Computed values

rVV10 predicts that triclinic C₂₀H₁₆ in P1̄, no. 2 (at 3 GPa) (remark: doubtful: two programs disagree under rVV10) has a hole mass (harmonic mean over directions) of 2.644 m_e.
HSE06 gives rhombohedral BSiPN₄ in R3, no. 146 a lattice constant a of 4.567 Å, a lattice constant c of 13.53 Å, a density of 2.567 g/cm³ and a mean distance to the nearest neighbour of 1.491 Å.
SevenNet-0 (machine-learned potential) predicts that MgSnO2 in Pmmn has a formation energy of -1.7 eV/atom.
PET-OMat-S (machine-learned potential) predicts that cubic Nb₃Sb in Pm3̄n, no. 223 (+1% uniaxial strain along [001]) has an energy relative to the unstrained cell of 0.840 meV/atom and a uniaxial stress, positive in tension of 1.462 GPa.
rev-vdW-DF2 gives trigonal MoSn₂S₂Se₄ in P3m1, no. 156 (at 3 GPa) a calculated band gap of 0.0 eV.
optPBE-vdW predicts that Cs2La2SSe3 in P3m1 (remark: without LO-TO splitting) has a highest zone-center phonon of 226 cm-1.
PET-MAD-S 1.6 (machine-learned potential) predicts that orthorhombic Cu₃AsTe₄ in Pmn2₁, no. 31 (remark: without LO-TO splitting) has a highest zone-center phonon of 191 cm-1.
r2SCAN predicts that monoclinic CaLaY₂Te₄ in P2/m, no. 10 has a calculated band gap of 0.0 eV.
PBEsol gives tetragonal Co₂Sn₃ in P4̄c2, no. 116 (+2% biaxial strain in the (001) plane, other dimensions held) (remark: doubtful) a spin polarisation near the Fermi level of -14.17 %, a largest spin moment on one atom of 0.604 μB and an energy relative to the unstrained cell of 11.36 meV/atom.
r2SCAN gives tetragonal HfVO₄ in I4₁md, no. 109 (+0.5% uniaxial strain along [100]) a density of states within about 0.4 eV of the Fermi level of 0.249 states/eV per atom, a spin polarisation near the Fermi level of 99.95 %, a largest spin moment on one atom of 1.040 μB, an energy relative to the unstrained cell of 0.304 meV/atom and a uniaxial stress, positive in tension of 2.130 GPa.
PBEsol gives orthorhombic CsUTiTe₅ in Pmma, no. 51 a density of states within about 0.4 eV of the Fermi level of 0.913 states/eV per atom, a spin polarisation near the Fermi level of 60.15 % and a largest spin moment on one atom of 1.684 μB.
r2SCAN gives cubic Ba₂FeNbO₆ in Fm3̄m, no. 225 (remark: doubtful) a hole mass (harmonic mean over directions) of 0.699 m_e.